InGaPSb in Pmm2, +2.4% biaxial strain in the (100) plane / DFT-r2SCAN / volume: 28.1 Å3/atom